Crystal  Symmetry  Case  Functional  Remark  Result
Tb-doped tetragonal (P42/nmc) Hf0.5Zr0.5O2 with Tb on 18.8% of cation sites and compensating vacancies on 4.69% of O sites  -  stress-free, Hf13Zr13Tb6O61 SQS supercell, one configuration  r²SCAN+rVV10  the tetragonal cell is distorted, and is tetragonal only on average; nearer to cubic than to tetragonal  mean Born effective charge of Tb 4.01 e; mean Born effective charge of Hf 5.25 e; mean Born effective charge of Zr 5.34 e; mean Born effective charge of O -2.65 e
gaseous SiMe(OMe)2  -  name: dimethoxo(methyl)silicon  binary-encounter-Bethe (BEB) theory on G0W0 levels//ωB97X-D3(BJ)  not checked against measurements  electron energy at the peak of the ionization cross section 76 eV
Si(100)-(2×1):F with one F on each dimer atom  -  etch step (*Si)2(*SiF)GeF + HF(g) → (*Si)2GeF2 + *SiHF (HF breaking the Ge-Si dimer bond; Ge in place of the reacting Si atom), 1.18 nm² surface cell  RPBE//r²SCAN+rVV10  r2SCAN+rVV10 missed its lab check on barriers  activation barrier (from the adsorbed state) 1.62 eV
indium zinc oxide (amorphous, 2 In per 1 Zn)  -  In atom (bonded to 4 O and 1 H; to 4 O without the defect; 2.07 Å from the defect) at an O vacancy holding one H (charge -1; as H on metal; the missing O was bonded to 3 In; nearest metals In at 1.7 Å, In at 2.3 Å, In at 2.5 Å, In at 3.0 Å and In at 3.0 Å)  HSE06 on r²SCAN geometries  such values missed their lab check, which had only other elements; a learned potential made the glass; the structure isn't a minimum in HSE06; it may ionize in a larger cell; metals trap two of the electrons, and in HSE06 such forms are almost never as stable as charge +1  quadrupole coupling C_Q of ¹¹⁵In 264 MHz
orthorhombic Mo2C  Pbcn  S interstitial migration, parallel to [001], the direction of highest diffusivity, at equilibrium S replaces one C and pushes it off its site  RPBE + harmonic transition-state theory on rescaled r²SCAN geometries and vibrations  not checked against measurements; the lowest interstitial has a host atom off its site, which may take a high barrier to reach; in the undisturbed crystal it would dissolve less, bind to vacancies more strongly and perhaps move faster; one saddle of the network is mostly a move of host atoms, with an assumed prefactor; most of the impurity would be trapped at vacancies, so a measured diffusivity would be lower; reaching this path from the most stable site may cost more  log10 of the diffusivity in m²/s (100 °C) -23.1; log10 of the diffusivity in m²/s (400 °C) -15.9; log10 of the diffusivity in m²/s (800 °C) -12.5; activation energy of diffusion (Arrhenius slope at 400 °C) 1.20 eV; log10 of the diffusion prefactor D0 in m²/s (400 °C) -6.9
indium zinc oxide (amorphous, 1 In per 5 Zn)  -  Zn atom (bonded to 4 O at 1.96 to 2.06 Å) (the higher in coupling of 2 such), no defects, quench #4  r²SCAN with semicore states  such values missed their lab check; a learned potential made the glass  quadrupole coupling C_Q of ⁶⁷Zn 49.2 MHz
tetragonal rutile SnO2  -  substitutional As impurity at the O site (AsO), q = +3, As relaxed off-site to a vacancy–interstitial-like geometry, no electron–phonon scattering, defect density 1e20 cm⁻³  HSE06 (partly with r²SCAN force constants) + T-matrix and Boltzmann transport  the same calculation in r2SCAN missed its lab check on dopants that give free carriers; the defect's scattering is probably a little low  mean phonon-defect scattering rate from the force-constant change alone (1.5 THz) 12 ns⁻¹; mean phonon-defect scattering rate from the force-constant change alone (2 THz) 100 ns⁻¹; mean phonon-defect scattering rate from the force-constant change alone (3 THz) 190 ns⁻¹; mean phonon-defect scattering rate from the force-constant change alone (4 THz) 150 ns⁻¹; mean phonon-defect scattering rate from the force-constant change alone (6 THz) 170 ns⁻¹; mean phonon-defect scattering rate from the force-constant change alone (8 THz) 180 ns⁻¹
monoclinic HfO2  P21/c  Ba on Hf's site next to F on O's site, on the O site with 3 Hf neighbours at a mean 2.08 Å, net spin 1 μB at charge 0 and 0 μB at charge -1  HISS  one charge is never the lowest (negative U); the host also self-traps holes; such values missed their lab check  vertical emission energy if radiative (hole capture at charge -1) 0.43 eV; vertical photoionization energy (hole release from charge 0) 3.60 eV
Si30C10O55H30 model of organosilicate glass (SiCOH) with a methyl-to-silicon ratio of 1:3  -  reaction Si-O + CH3OH → Si-OCH3 + H-O of one molecule with one Si-O bond, attack on the Si of an SiO4 unit at one 1.62 Å bond chosen for a low saddle point, leaving O shared by 2 Si with a bridging angle of 122°  PBE0-D3(BJ) on r²SCAN+rVV10 geometries  barely checked against measurements; the glass is a bond-switching model; probably about 0.2 eV too low, to judge by coupled cluster on molecules; a higher saddle may lie on the way  transition-state energy (relative to the free gas and the empty glass) 0.49 eV; activation barrier (from the molecule's lowest state beside the bond) 1.07 eV
indium gallium oxide (amorphous, 2 In per 1 Ga)  -  O atom (bonded to 2 In and 1 Ga; 2.49 Å from the defect) at interstitial H (charge -1; as H on metal; nearest metals In at 1.7 Å, Ga at 2.6 Å, In at 2.8 Å, In at 3.0 Å and In at 3.4 Å)  LAK on r²SCAN geometries  such values missed their lab check; a learned potential made the glass; usually not the lowest form at this charge; includes a lasting rearrangement of the glass  quadrupole coupling C_Q of ¹⁷O 5.89 MHz
gallium zinc oxide (amorphous, 5 Ga per 1 Zn)  -  O atom (of a hydroxyl; neighbours Ga at 1.87 Å (which has 4 O), Ga at 1.91 Å (4 O); H at 1.009 Å; 1.01 Å from the defect) at interstitial H (charge +1; as a hydroxyl; nearest metals Ga at 2.4 Å, Ga at 2.5 Å, Ga at 2.5 Å, Zn at 3.0 Å and Ga at 3.1 Å), 1 eV smearing, energy calibration from the experimental ZnO peak position  r²SCAN with a full core hole  not checked against measurements; a learned potential made the glass  peak cross-section of the O K-edge absorption (1st of 2 peaks) 1.26 Mb; peak cross-section of the O K-edge absorption (2nd of 2 peaks) 1.70 Mb
monoclinic ZrO2  -  complex formed by a substitutional Si impurity at the Zr site and a substitutional F impurity at the O site (SiZr–FO), charge 0, spin 1/2, on the O site with 4 Zr at a mean 2.21 Å, about C1 symmetry, nucleus: O with 1 Si at 1.68 Å and 2 Zr at 2.15 Å, 1.68 Å from the atom with the most spin  r²SCAN on HSE06 geometries  this charge is never the stable one  quadrupole coupling eQVzz/h of ¹⁷O 2.13 MHz; net spin on the atom (in its Voronoi cell) 0.044 electrons
rhombohedral ZnInGaO4  R3m  substitutional B impurity at the In site (BIn), ordered model, defect charge +3, 1 unpaired electron, B relaxed off-centre, carriers not scattering phonons, 1·10²⁰ defects/cm³  r²SCAN + T-matrix and Boltzmann transport  this method missed its lab check on dopants that give free carriers; leaves out scattering by the defect's spin or reorientation; the real, disordered material conducts heat much less well  mean phonon-defect scattering rate from the mass change alone (0.5 THz) 0.013 ns⁻¹; mean phonon-defect scattering rate from the mass change alone (1 THz) 0.19 ns⁻¹; mean phonon-defect scattering rate from the mass change alone (1.5 THz) 0.89 ns⁻¹; mean phonon-defect scattering rate from the mass change alone (2 THz) 1.7 ns⁻¹; mean phonon-defect scattering rate from the mass change alone (3 THz) 13 ns⁻¹; mean phonon-defect scattering rate from the mass change alone (4 THz) 30 ns⁻¹
indium zinc oxide (amorphous, 1 In per 2 Zn)  -  Zn atom (bonded to 4 O; 3.93 Å from the defect) at interstitial H (charge +1; as a hydroxyl; nearest metals Zn at 2.4 Å, Zn at 2.5 Å, Zn at 2.6 Å, In at 2.7 Å and Zn at 3.0 Å)  LAK on r²SCAN geometries  such values missed their lab check; a learned potential made the glass  quadrupole coupling C_Q of ⁶⁷Zn 24.6 MHz
interstitial C near the interface of Si4O5N2 on Si(001)  -  0.7 Å into the Si from interface 2, bonded to 1 H + 3 Si at charge +2, bonded to 3 Si at charge -2  TASK  one site in one model; one charge is only metastable; includes a wider rearrangement of the stack; its rebonding leaves an atom further out short of a bond; the same calculation in HSE06 missed its lab check  transition level above valence band of Si (0/-1) 1.19 eV
AlN(0001) with 3/4 ML of F (1 ML = one per top-layer Al atom)  -  Zn atom (bonded to 2 C, and to F and 2 Al of the surface) of intact adsorbed ZnEt2, areal coverage of 1.00 per square nanometer  HSE06 ΔSCF on r²SCAN+rVV10 geometries  its lab check passed, but had no case like this; the slab has an unscreened polarization field; the slab's own field lowers the top's lines by roughly 0.55 eV against the substrate's; its calibration, in a metal, may not carry over; at best metastable, as a reacted form is lower; a bond of the surface opens  core-level Zn 2p3/2 binding energy (from the vacuum level of the adsorbate-free surface, calibrated to one measured line) 1029.51 eV
Ca at the Σ5 (001) twist grain boundary in bcc Mo  -  one solute atom per 0.99 nm²  r2SCAN meta-GGA  this method missed its lab check  segregation energy from a substitutional site in bulk Mo (negative if bound) (most stable site) -1.15 eV
cubic ordered Ga0.875Al0.125As  F-43m  substitutional Ti impurity at the Al site (TiAl), atomically ordered alloy  G0W0 from r²SCAN + r²SCAN relaxation energies  spin-orbit coupling matters here, and is left out; less sure for a partly filled d or f shell; not converged with the cell's size; not checked against measurements  transition level above valence band (+1/0) 0.84 eV
gaseous SeMe(iPr)  -  name: isopropyl(methyl)selenium  binary-encounter-Bethe (BEB) theory on G0W0 levels//ωB97X-D3(BJ)  this method missed its lab check  peak total electron-impact ionization cross section 17.0 Å²
zinc-blende InP  -  P self-interstitial (P_{i}), charge +1, Cs symmetry, local vibrational mode: the 2nd highest of 7 found about its light atoms  PBEsol at r²SCAN's lattice  -  harmonic wavenumber (64-site cell, one k-point) 381 cm-1
3C-gallium monophosphide  -  Tc replacing Ga, charge-state-specific ground-state geometry  r2SCAN meta-GGA  not checked against measurements  relaxation volume (charge -1, Fermi level at the valence band top) -2.3 Å³; relaxation volume (charge -1, Fermi level at the conduction band bottom) 0.7 Å³; slope of the formation energy with tensile biaxial strain in the (001) plane (charge -1, Fermi level at the valence band top) 15 meV/%; slope of the formation energy with tensile strain under uniaxial stress along [110] (charge -1, Fermi level at the valence band top, minimum over orientations) -8 meV/%; slope of the formation energy with tensile strain under uniaxial stress along [110] (charge -1, Fermi level at the valence band top, maximum over orientations) 23 meV/%
CH2 adsorbed on Rh(111) precovered with 3.0 CH2CHCH2 per nm²  -  1.01 nm² cell  rev-vdW-DF2  -  shortest bond from adsorbate C to surface Rh 2.01 Å; shortest bond from adsorbate H to surface Rh 1.79 Å; longest C-H bond length within the adsorbate 1.22 Å
bare Ta(110)  -  surface Ta atom (bonded to H and 10 Ta, and to Si of the adsorbate; 0.1 Å above the adsorbate-free surface's top heavy atom; one of 2 alike) beside the adsorbed product of the step SiH2Cl2 → SiH2Cl* + Cl*, coverage 0.81 per nm²  r²SCAN+rVV10  the product may have lower forms  bond length Ta-H 1.92 Å; shortest bond length Ta-Ta 2.78 Å; longest bond length Ta-Ta 3.37 Å; bond length Ta-Si (to the adsorbate) 2.57 Å
interstitial H in amorphous In-Ge oxide (In:Ge = 5:1)  -  mean over samples  HISS + transition-state theory with r²SCAN prefactors  a learned potential made the glass; the activation energy is too high, to judge by measurements on In-Ga-Zn oxides  activation energy of the defect's diffusivity (charge +1, 100 to 400 °C) 1.18 eV
gallium zinc oxide (amorphous, 1 Ga per 1 Zn)  -  O atom (bonded to 2 Ga and 1 Zn at 1.81 to 1.94 Å), no defects, quench #7  r²SCAN with semicore states  such values missed their lab check; a learned potential made the glass  quadrupole coupling C_Q of ¹⁷O 5.24 MHz
cubic BAs  -  substitutional vanadium impurity at the B site  HSE06 hybrid DFT  less sure for a partly filled d or f shell; this method missed its lab check  transition level above valence band (+1/0) 0.30 eV; transition level below conduction band (+1/0) 1.53 eV; transition level above valence band (0/-1) 0.92 eV; transition level below conduction band (0/-1) 0.91 eV
near-interface P–H complex (P on the Si site) in Al2O3/Si(001)  -  3.2 Å below the upper Al2O3/Si(001) interface (interface 1), in the Si  HISS  one site in one model; a metastable level in HSE06; the passivant doesn't stay bonded at the defect; the same calculation in HSE06 missed its lab check  transition level above valence band of Si (+2/+1) 0.35 eV; transition level above valence band of Si (+1/0) 0.18 eV
amorphous phase of In-Ga-Zn-O with 2:1:3 cation stoichiometry  -  Zn atom (bonded to 4 O; 3.74 Å from the defect) at interstitial H (charge +1; as a hydroxyl; nearest metals Zn at 2.4 Å, Zn at 2.5 Å, Zn at 2.6 Å, Ga at 2.9 Å and Zn at 3.2 Å)  HSE06 on r²SCAN geometries  such values missed their lab check; a learned potential made the glass; includes a lasting rearrangement of the glass  quadrupole coupling C_Q of ⁶⁷Zn -23.6 MHz
zinc-blende ZnSe  F-43m  substitutional Sn impurity at the Zn site (SnZn), net spin moment: 0 μB for charge +2, 1 μB for charge +1  HSE06 hybrid DFT  -  mass-weighted displacement ΔQ between the charge states (+2/+1) 2.99 amu^½ Å; largest displacement of an atom between the charge states (+2/+1) 0.14 Å
wurtzite CdS (P63mc) with I on 2.78% of the S sites (5.5×10²⁰ cm⁻³)  -  periodic array of neutral dopants, at the undoped r2SCAN+rVV10 lattice, no spin-orbit coupling  TASK on r²SCAN geometries  the same calculation in HSE06 missed its lab check  optical effective mass along c (undoped host with as many electrons in rigid bands) 0.366 m_e; optical effective mass perpendicular to c (undoped host with as many electrons in rigid bands) 0.413 m_e
amorphous phase of In-Ga-Zn-O with 2:1:1 cation stoichiometry  -  O atom (bonded to 2 In, 1 Ga and 1 Zn; 2.77 Å from the defect) at an O vacancy with one H 2.1 Å away (charge -1; as H on metal; the missing O was bonded to 2 Ga and 1 Zn; the metals nearest to the vacant site are Ga at 1.6 Å, Zn at 1.9 Å, Ga at 1.9 Å, Ga at 2.7 Å and Zn at 3.4 Å)  r2SCAN meta-GGA  such values missed their lab check; a learned potential made the glass; it may ionize in a larger cell; metals trap two of the electrons, and in HSE06 such forms are almost never as stable as charge +1  quadrupole coupling C_Q of ¹⁷O 3.32 MHz; field-gradient asymmetry η 0.76
the second intermediate in the aqueous cleavage of the Si-N bond of Si(NH2)2(OH)-N(SiH3)2 (a cluster model of silicon nitride) by H2PO4⁻  -  3 further explicit waters, etchant at 1 mol/L, associative path; at this point: adduct  B3LYP-D4/C-PCM  -  Si-N distance (bond to the leaving group) 1.762 Å